DFT results

- an N vacancy near the interface of Al2O3 on Al0.25Ga0.75N(0001), 1.5 Å into the Al0.25Ga0.75N from interface 1, the Ga face, (0001), of Al0.25Ga0.75N against Al2O3, at a site bonded to 1 Al + 3 Ga: HSE06 hybrid DFT (remark: one site in one model; one charge is only metastable; this method missed its lab check) vertical level above valence band of Al0.25Ga0.75N (charge -2 to -1) 3.30 eV, relaxation energy after the vertical transition (charge -2 to -1) 0.99 eV, mass-weighted displacement ΔQ between the charge states (-1/-2) 4.0 amu^½ Å